First-principles data

LAK on r2SCAN geometries gives a Ga atom (neighbours O at 1.88, 1.95, 2.03 and 2.11 Å; H at 1.55 Å; nearest metal Ga at 3.03 Å; 1.55 Å from the defect) at interstitial H (charge -1; as H on metal; nearest metals Ga at 1.6 Å, Ga at 2.7 Å, Ga at 3.2 Å, Ga at 3.2 Å and Zn at 3.4 Å) in amorphous Ga-Zn oxide (Ga:Zn = 5:1) (remark: such values missed their lab check; a learned potential made the glass; usually not the lowest form at this charge; includes a lasting rearrangement of the glass) a C_Q(⁷¹Ga) of -21.8 MHz and a quadrupolar asymmetry parameter ηQ of 0.71.
HSE06 on r2SCAN geometries gives a Ga atom (bonded to 5 O; 3.57 Å from the defect) at interstitial H (charge -1; as H on metal; nearest metals In at 1.8 Å, Ga at 2.3 Å, Ga at 2.5 Å, In at 3.0 Å and In at 3.1 Å) in amorphous InGaO_x (In/Ga = 1/2) (remark: such values missed their lab check; a learned potential made the glass; usually not the lowest form at this charge) a C_Q(⁷¹Ga) of -14.6 MHz.
LAK on r2SCAN geometries gives a Ga atom (bonded to 5 O; 2.77 Å from the defect) at an O vacancy (charge +2; the missing O was bonded to 3 Ga; nearest metals Ga at 1.8 Å, Ga at 2.1 Å, Ga at 2.4 Å, Ga at 2.8 Å and Ga at 3.3 Å) in amorphous Ga2O3 (remark: such values missed their lab check; a learned potential made the glass; the structure isn't a minimum in HSE06; includes a lasting rearrangement of the glass) a C_Q(⁷¹Ga) of 18.8 MHz.
HSE06 on r2SCAN geometries gives a Ga atom (bonded to 4 O; 2.44 Å from the defect) at interstitial H (charge -1; as a hydroxyl; nearest metals Zn at 2.2 Å, Zn at 2.3 Å, Ga at 2.4 Å, Ga at 2.5 Å and Zn at 2.6 Å) in amorphous GaZnO_x (Ga/Zn = 1/1) (remark: such values missed their lab check; a learned potential made the glass; metals trap two of the electrons; includes a lasting rearrangement of the glass) a C_Q(⁷¹Ga) of 23.0 MHz.
LAK on r2SCAN geometries predicts that a Ga atom (bonded to 4 O; 3.54 Å from the defect) at interstitial H (charge -1; as a hydroxyl; nearest metals Ga at 2.4 Å, In at 2.7 Å, In at 2.8 Å, Ga at 2.8 Å and In at 3.0 Å) in amorphous InGaO_x (In/Ga = 2/1) (remark: such values missed their lab check; a learned potential made the glass; it may ionize in a larger cell; metals trap two of the electrons, and in HSE06 such forms are almost never as stable as charge +1) has a C_Q(⁷¹Ga) of 27.8 MHz.
r2SCAN predicts that a Ga atom (bonded to 4 O; 3.82 Å from the defect) (the lower in coupling of 2 such) at interstitial H (charge -1; as a hydroxyl; nearest metals Ga at 2.6 Å, Ga at 2.7 Å, In at 2.7 Å, In at 2.8 Å and In at 3.2 Å) in amorphous In-Ga-Zn-O (In:Ga:Zn = 3:1:1) (remark: such values missed their lab check; a learned potential made the glass; metals trap two of the electrons, and in HSE06 such forms are almost never as stable as charge +1; the sign means little, as η is near 1) has a C_Q(⁷¹Ga) of -22.4 MHz and a quadrupolar asymmetry parameter ηQ of 0.99.
r2SCAN predicts that a Ga atom (bonded to 4 O; 3.94 Å from the defect) at an O vacancy holding one H (charge -1; as H on metal; the missing O was bonded to 1 In, 1 Ga and 1 Zn; nearest metals Ga at 1.8 Å, Zn at 2.1 Å, In at 2.6 Å, Zn at 3.0 Å and Ga at 3.2 Å) in amorphous In-Ga-Zn-O (In:Ga:Zn = 1:2:1) (remark: such values missed their lab check; a learned potential made the glass; it may ionize in a larger cell; metals trap two of the electrons, and in HSE06 such forms are almost never as stable as charge +1) has a C_Q(⁷¹Ga) of 19.5 MHz and a quadrupolar asymmetry parameter ηQ of 0.41.
HSE06 on r2SCAN geometries predicts that a Ga atom (with a share of the trapped electrons; neighbours O at 1.85, 1.93 and 2.05 Å; nearest metal Zn at 2.54 Å; 1.77 Å from the defect) at an O vacancy holding one H (charge -1; as H on metal; the missing O was bonded to 2 Ga and 2 Zn; nearest metals Ga at 1.8 Å, Zn at 2.1 Å, Zn at 2.1 Å, Ga at 2.4 Å and Ga at 3.3 Å) in amorphous GaZnO_x (Ga/Zn = 2/1) (remark: such values missed their lab check; a learned potential made the glass; metals trap two of the electrons; includes a lasting rearrangement of the glass) has a C_Q(⁷¹Ga) of 30.0 MHz and a quadrupolar asymmetry parameter ηQ of 0.82.
r2SCAN with semicore states gives a Ga atom (bonded to 4 O at 1.82 to 1.86 Å) in amorphous In-Ga-Zn-O (In:Ga:Zn = 2:3:1) (non-defective cell, melt-quench realization 3) (remark: such values missed their lab check; a learned potential made the glass) a C_Q(⁷¹Ga) of 10.9 MHz.
HSE06 on r2SCAN geometries predicts that a Ga atom (bonded to 5 O; 3.27 Å from the defect) at an O vacancy (charge +2; the missing O was bonded to 3 In and 1 Ga; nearest metals In at 2.0 Å, In at 2.1 Å, Ga at 2.3 Å, In at 2.5 Å and Ga at 3.3 Å) in amorphous In-Ga oxide (In:Ga = 1:1) (remark: such values missed their lab check; a learned potential made the glass) has a C_Q(⁷¹Ga) of -12.9 MHz.
LAK on r2SCAN geometries gives a Ga atom (bonded to 4 O; 2.31 Å from the defect) at interstitial H (charge +1; as a hydroxyl; nearest metals Ga at 2.3 Å, Zn at 2.3 Å, Ga at 2.4 Å, Ga at 2.5 Å and In at 2.8 Å) in amorphous In-Ga-Zn oxide (In:Ga:Zn = 1:4:1) (remark: such values missed their lab check; a learned potential made the glass) a C_Q(⁷¹Ga) of -14.5 MHz.
HSE06 on r2SCAN geometries gives a Ga atom (bonded to 5 O; 3.78 Å from the defect) at an O vacancy (charge 0; the missing O was bonded to 1 In and 2 Ga; nearest metals In at 1.4 Å, Ga at 1.5 Å, Ga at 2.5 Å, In at 3.4 Å and Ga at 3.6 Å) in amorphous In-Ga oxide (In:Ga = 1:5) (remark: such values missed their lab check; a learned potential made the glass; the sign means little, as η is near 1) a C_Q(⁷¹Ga) of -5.9 MHz.
LAK on r2SCAN geometries predicts that a Ga atom (bonded to 5 O at 1.82 to 2.16 Å) in amorphous In-Ga-Zn oxide (In:Ga:Zn = 5:1:6) (defect-free, quenched sample 6) (remark: such values missed their lab check; a learned potential made the glass) has a C_Q(⁷¹Ga) of 17.1 MHz.
HSE06 on r2SCAN geometries gives a Ga atom (bonded to 4 O; 3.54 Å from the defect) at interstitial H (charge +1; as a hydroxyl; nearest metals Ga at 2.6 Å, In at 2.7 Å, In at 2.7 Å, Ga at 3.0 Å and Zn at 3.4 Å) in amorphous InGaZnO4 (remark: such values missed their lab check; a learned potential made the glass; includes a lasting rearrangement of the glass) a C_Q(⁷¹Ga) of -9.4 MHz.
r2SCAN gives a Ga atom (with a share of the trapped electrons; neighbours O at 1.90, 1.94, 1.96 and 2.14 Å; nearest metal In at 2.60 Å; 2.17 Å from the defect) at an O vacancy with one H 2.3 Å away (charge -1; as H on metal; the missing O was bonded to 2 In and 2 Ga; the metals nearest to the vacant site are In at 1.8 Å, Ga at 2.2 Å, In at 2.4 Å, Ga at 2.4 Å and In at 2.8 Å) in amorphous In-Ga-Zn-O (In:Ga:Zn = 3:2:1) (remark: such values missed their lab check; a learned potential made the glass; metals trap two of the electrons, and in HSE06 such forms are almost never as stable as charge +1; the sign means little, as η is near 1) a C_Q(⁷¹Ga) of -15.9 MHz and a quadrupolar asymmetry parameter ηQ of 0.94.
r2SCAN gives a Ga atom (bonded to 6 O; 2.79 Å from the defect) at interstitial H (charge +1; as a hydroxyl; nearest metals Ga at 2.5 Å, Zn at 2.6 Å, Zn at 2.7 Å, Ga at 2.8 Å and Zn at 3.0 Å) in amorphous Ga-Zn oxide (Ga:Zn = 1:2) (remark: such values missed their lab check; a learned potential made the glass; includes a lasting rearrangement of the glass) a C_Q(⁷¹Ga) of 9.1 MHz and a quadrupolar asymmetry parameter ηQ of 0.43.